Calculated properties

harmonic transition-state theory on optB88-vdW//rev-vdW-DF2 gives the reaction CH3CH2OH* → CH3CH2O* + H* on Rh(111) precovered with 9.9 CO per nm² (1.01 nm² cell) (remark: the same calculation in rev-vdW-DF2 missed its lab check on clean surfaces' barriers) a log10 k_f(200 °C) in s⁻¹ of 1.2, a log10 k_f(300 °C) in s⁻¹ of 3.3, a log10 k_f(400 °C) in s⁻¹ of 4.8, a log10 of the reverse rate constant in s⁻¹ at 300 °C, per site at unit coverages of 6.6 and a log10 of the reactive uptake coefficient at 300 °C, excluding site blocking by the layer of -7.3.
harmonic transition-state theory on RPBE//rev-vdW-DF2 predicts that the reaction O2* → 2 O* on Ru(0001) precovered with 1.3 dmbd per nm² (1.59 nm² cell, dmbd: 2,3-dimethylbutadiene) (remark: an adsorbed state may be short-lived) has a log10 k_f(200 °C) in s⁻¹ of 12.9, a log10 k_f(300 °C) in s⁻¹ of 12.9 and a log10 k_f(400 °C) in s⁻¹ of 13.0.
harmonic transition-state theory on optB88-vdW//rev-vdW-DF2 gives the reaction Mo(OH)* → MoO* + H* on Si-terminated hexagonal MoSi2(10-11) (remark: the same calculation in rev-vdW-DF2 missed its lab check on barriers) a log10 k_f(200 °C) in s⁻¹ of 3.7, a log10 k_f(300 °C) in s⁻¹ of 5.2, a log10 k_f(400 °C) in s⁻¹ of 6.2 and a log10 of the reverse rate constant in s⁻¹ at 300 °C, per site at unit coverages of 1.0.
harmonic transition-state theory on rev-vdW-DF2 gives the dissociation step *BHN(CH3)2 → *N(CH3)2 + *BH on the (110) facet of Mo (remark: this method missed its lab check on barriers) a log10 k_f(200 °C) in s⁻¹ of -0.8, a log10 k_f(300 °C) in s⁻¹ of 1.6, a log10 k_f(400 °C) in s⁻¹ of 3.3 and a log10 of the reverse rate constant in s⁻¹ at 300 °C, per site at unit coverages of 4.8.
harmonic transition-state theory on optB88-vdW//rev-vdW-DF2 predicts that the reaction Al(N(CH3)2)(Cp)* → Al(N(CH3)2)* + (Cp)* on Al-terminated γ-TiAl(110) (remark: the same calculation in rev-vdW-DF2 missed its lab check on barriers) has a log10 k_f(200 °C) in s⁻¹ of 5.1, a log10 k_f(300 °C) in s⁻¹ of 6.6, a log10 k_f(400 °C) in s⁻¹ of 7.7 and a log10 of the reverse rate constant in s⁻¹ at 300 °C, per site at unit coverages of 12.2.
harmonic transition-state theory on RPBE//rev-vdW-DF2 predicts that AlClI3* → AlI3* + Cl* on Al/Ni-terminated NiAl(110) (remark: an adsorbate has partly split; no saddle was found on the path) has a log10 k_f(200 °C) in s⁻¹ of 5.5, a log10 k_f(300 °C) in s⁻¹ of 6.9 and a log10 k_f(400 °C) in s⁻¹ of 8.0.
harmonic transition-state theory on optB88-vdW//rev-vdW-DF2 gives SiHCl(a) → SiCl(a) + H(a) on the Si-terminated (10-12) face of NbSi2 (remark: the same calculation in rev-vdW-DF2 missed its lab check on barriers) a log10 k_f(200 °C) in s⁻¹ of 12.8, a log10 k_f(300 °C) in s⁻¹ of 12.8, a log10 k_f(400 °C) in s⁻¹ of 12.9 and a log10 of the reverse rate constant in s⁻¹ at 300 °C, per site at unit coverages of 9.2.
harmonic transition-state theory on RPBE//rev-vdW-DF2 predicts that the reaction Al(CH3)3Cl* + Cu* → Al(CH3)2Cl* + Cu(CH3)* on Cu(111) (remark: the saddle is only one stage's, and another may be higher; DFT didn't follow the whole path) has a log10(k_f/s⁻¹) at 200 °C, per site at unit coverages of 13.0, a log10(k_f/s⁻¹) at 300 °C, per site at unit coverages of 12.9 and a log10(k_f/s⁻¹) at 400 °C, per site at unit coverages of 12.8.
harmonic transition-state theory on optB88-vdW//rev-vdW-DF2 predicts that the reaction Ru(Cp)* + H* → Ru* + CpH* on Al-terminated RuAl(100) (remark: the same calculation in rev-vdW-DF2 missed its lab check on barriers; the path may rise further; only an estimate, as no saddle converged) has a log10(k_f/s⁻¹) at 200 °C, per site at unit coverages of -12.0, a log10(k_f/s⁻¹) at 300 °C, per site at unit coverages of -7.4, a log10(k_f/s⁻¹) at 400 °C, per site at unit coverages of -4.1 and a log10 of the reverse rate constant in s⁻¹ at 300 °C, per site at unit coverages of 6.1.
harmonic transition-state theory on RPBE//rev-vdW-DF2 gives the reaction Co(cyclo[CCHCHCHCH])(Cp)* → Co(Cp)* + cyclo[CCHCHCHCH]* on Co(0001) (remark: the saddle has no imaginary mode on a rigid slab) a log10 k_f(200 °C) in s⁻¹ of 6.1, a log10 k_f(300 °C) in s⁻¹ of 7.4, a log10 k_f(400 °C) in s⁻¹ of 8.3 and a log10 of the reverse rate constant in s⁻¹ at 300 °C, per site at unit coverages of 10.6.
harmonic transition-state theory on RPBE//rev-vdW-DF2 gives SiH2Cl2* → SiHCl2* + H* on Si-terminated CoSi2(111) with 16.1 Si/nm² preadsorbed (supercell area of 1.12 nm²) (remark: the reactant is unbound in this method, so this means little) a log10 k_f(200 °C) in s⁻¹ of 5.2, a log10 k_f(300 °C) in s⁻¹ of 6.4 and a log10 k_f(400 °C) in s⁻¹ of 7.3.
harmonic transition-state theory on r²SCAN+rVV10//rev-vdW-DF2 predicts that the surface reaction TiBr3_ads → TiBr2_ads + Br_ads on C54-type TiSi2(131) terminated by both Si and Ti atoms (axis convention a < b < c) (remark: the same calculation in rev-vdW-DF2 missed its lab check on barriers) has a log10 k_f(200 °C) in s⁻¹ of 6.5, a log10 k_f(300 °C) in s⁻¹ of 7.5, a log10 k_f(400 °C) in s⁻¹ of 8.2 and a log10 of the reverse rate constant in s⁻¹ at 300 °C, per site at unit coverages of 6.1.
harmonic transition-state theory on optB88-vdW//rev-vdW-DF2 predicts that CH3NC* → CH2NC* + H* on Al/Ir-terminated IrAl(110) (remark: the same calculation in rev-vdW-DF2 missed its lab check on barriers) has a log10 k_f(200 °C) in s⁻¹ of 0.2, a log10 k_f(300 °C) in s⁻¹ of 2.1, a log10 k_f(400 °C) in s⁻¹ of 3.5 and a log10 of the reverse rate constant in s⁻¹ at 300 °C, per site at unit coverages of 6.1.
harmonic transition-state theory on RPBE//rev-vdW-DF2 predicts that NCCN* → 2 CN* on Ir(211) has a log10 k_f(200 °C) in s⁻¹ of 9.2, a log10 k_f(300 °C) in s⁻¹ of 10.0, a log10 k_f(400 °C) in s⁻¹ of 10.6 and a log10 of the reverse rate constant in s⁻¹ at 300 °C, per site at unit coverages of 1.7.
harmonic transition-state theory on optB88-vdW//rev-vdW-DF2 gives CH3CH2CH2CH3* → CH3CH2CH2CH2* + H* on Al/Sc-terminated Al3Sc(111) (remark: the same calculation in rev-vdW-DF2 missed its lab check on barriers) a log10 k_f(200 °C) in s⁻¹ of -0.3, a log10 k_f(300 °C) in s⁻¹ of 1.9, a log10 k_f(400 °C) in s⁻¹ of 3.4, a log10 of the reverse rate constant in s⁻¹ at 300 °C, per site at unit coverages of 2.9 and a base-10 logarithm of the reactive sticking coefficient at 300 °C of -9.7.
harmonic transition-state theory on optB88-vdW//rev-vdW-DF2 gives Al(CH2CHCH2)I* → Al(CH2CHCH2)* + I* on Al/Rh-terminated RhAl(110) (remark: the same calculation in rev-vdW-DF2 missed its lab check on barriers; DFT didn't follow the whole path) a log10 k_f(200 °C) in s⁻¹ of 12.0, a log10 k_f(300 °C) in s⁻¹ of 12.1, a log10 k_f(400 °C) in s⁻¹ of 12.2 and a log10 of the reverse rate constant in s⁻¹ at 300 °C, per site at unit coverages of 8.7.
harmonic transition-state theory on RPBE//rev-vdW-DF2 predicts that the dissociation of adsorbed Ir(PF3) into adsorbed Ir and PF3 on the Si-terminated (011) surface of IrSi (lattice parameters b < a < c) has a log10 k_f(200 °C) in s⁻¹ of -9.4, a log10 k_f(300 °C) in s⁻¹ of -5.6, a log10 k_f(400 °C) in s⁻¹ of -2.9 and a log10 of the reverse rate constant in s⁻¹ at 300 °C, per site at unit coverages of 3.3.
harmonic transition-state theory on rev-vdW-DF2 predicts that the reaction Ta(CH3O)2(NH3)* → Ta(CH3O)2* + NH3* on N-terminated ε-TaN(10-11) (remark: this method missed its lab check on barriers; the barrier may be too low, as DFT didn't follow the whole path) has a log10 k_f(200 °C) in s⁻¹ of 8.9, a log10 k_f(300 °C) in s⁻¹ of 9.7, a log10 k_f(400 °C) in s⁻¹ of 10.2 and a log10 of the reverse rate constant in s⁻¹ at 300 °C, per site at unit coverages of 3.3.
harmonic transition-state theory on optB88-vdW//rev-vdW-DF2 predicts that SiH2Cl(a) → SiH2(a) + Cl(a) on the Si-terminated (110) face of Mo3Si (remark: the same calculation in rev-vdW-DF2 missed its lab check on barriers) has a log10 k_f(200 °C) in s⁻¹ of 10.8, a log10 k_f(300 °C) in s⁻¹ of 11.0, a log10 k_f(400 °C) in s⁻¹ of 11.2 and a log10 of the reverse rate constant in s⁻¹ at 300 °C, per site at unit coverages of 10.6.
harmonic transition-state theory on optB88-vdW//rev-vdW-DF2 predicts that Mo(N(CH3)2)* → Mo* + N(CH3)2* on the Si-terminated Mo5Si3(110) surface (remark: the same calculation in rev-vdW-DF2 missed its lab check on barriers) has a log10 k_f(200 °C) in s⁻¹ of -2.1, a log10 k_f(300 °C) in s⁻¹ of 0.5, a log10 k_f(400 °C) in s⁻¹ of 2.2 and a log10 of the reverse rate constant in s⁻¹ at 300 °C, per site at unit coverages of 5.4.
harmonic transition-state theory on RPBE//rev-vdW-DF2 predicts that the dissociation step MoO(NH2)Cl(ad) → MoOCl(ad) + NH2(ad) on β-Mo2N(001) with mixed Mo/N termination has a log10 k_f(200 °C) in s⁻¹ of 6.6, a log10 k_f(300 °C) in s⁻¹ of 7.7, a log10 k_f(400 °C) in s⁻¹ of 8.5 and a log10 of the reverse rate constant in s⁻¹ at 300 °C, per site at unit coverages of 8.1.
harmonic transition-state theory on RPBE//rev-vdW-DF2 gives the formation of CH3CH(CH3)CH3* and TiI3* from Ti(CH3CH(CH2)CH3)I3* and H* on the Al termination of Al3Ti(110) (remark: the path may rise further; only an estimate, as no saddle converged) a log10(k_f/s⁻¹) at 200 °C, per site at unit coverages of 8.0, a log10(k_f/s⁻¹) at 300 °C, per site at unit coverages of 8.9, a log10(k_f/s⁻¹) at 400 °C, per site at unit coverages of 9.6 and a log10 of the reverse rate constant in s⁻¹ at 300 °C, per site at unit coverages of -2.8.
harmonic transition-state theory on r²SCAN+rVV10//rev-vdW-DF2 predicts that BH2Cl(a) → BH2(a) + Cl(a) on the W(110) facet (remark: the same calculation in rev-vdW-DF2 missed its lab check on barriers) has a log10 k_f(200 °C) in s⁻¹ of 11.3, a log10 k_f(300 °C) in s⁻¹ of 11.7, a log10 k_f(400 °C) in s⁻¹ of 11.9, a log10 of the reverse rate constant in s⁻¹ at 300 °C, per site at unit coverages of 2.1 and a base-10 logarithm of the reactive sticking coefficient at 300 °C of 0.0.
harmonic transition-state theory on RPBE//rev-vdW-DF2 gives the reaction SiH3SiH2SiH2* → SiH2SiH2* + SiH3* on Si-terminated TaSi2(10-12) a log10 k_f(200 °C) in s⁻¹ of 9.7, a log10 k_f(300 °C) in s⁻¹ of 10.3 and a log10 k_f(400 °C) in s⁻¹ of 10.6.